## amorphous InGaZnO4 of low density (5.24 g/cm³), metal atom (of those within 4 Å) whose 1s level changes most at an O vacancy (charge +2)
LAK ΔSCF on r²SCAN geometries results
remark: not checked against measurements; a learned potential made the glass; without the cell's charged background, about 0.2 eV higher per unit of positive charge; some sites include a lasting rearrangement of the glass
core-level Ga 2p binding-energy shift (relative to its element's mean in the defect-free film, mean over 7 sites where that is Ga): 0.63 eV
core-level Ga 2p binding-energy shift (relative to its element's mean in the defect-free film, lowest of 7 sites where that is Ga): -0.57 eV
core-level Ga 2p binding-energy shift (relative to its element's mean in the defect-free film, highest of 7 sites where that is Ga): 1.60 eV